{"formula": "Na₄O₂F₆", "sg": "P-1", "xc": "r2SCAN shifted to the HSE06 gap", "refractive index for 589 nm light polarised at an angle of 55° to the b-axis": 1.26, "n(589 nm) at 15° from c": 2.99, "refractive index at 589 nm in a direction 28° from the a axis": 3.18}
{"formula": "InMnCsCl₄", "sg": "P2₁/m", "xc": "r2SCAN+U+rVV10 shifted to the HSE06 gap", "n(589 nm) at 7° from c": 1.90, "refractive index n along [010] at λ = 589 nm": 1.91, "index of refraction at 589 nm approximately perpendicular to the bc-plane": 1.97}
{"formula": "NbAg₃Te₂S₂", "sg": "Cmm2", "xc": "r2SCAN+rVV10 shifted to the HSE06 gap", "refractive index at 589 nm for light polarized along a": 3.34, "refractive index n along [010] at λ = 589 nm": 2.91, "index of refraction along c at a wavelength of 589 nm": 2.95}
{"formula": "C₁₅H₁₉NO₂S", "sg": "P-1", "xc": "r2SCAN+rVV10 shifted to the HSE06 gap", "refractive index at 589 nm in a direction 16° from the a axis": 1.64, "n(589 nm) at 5° from c": 1.84, "refractive index for 589 nm light polarised at an angle of 35° to the b-axis": 1.93}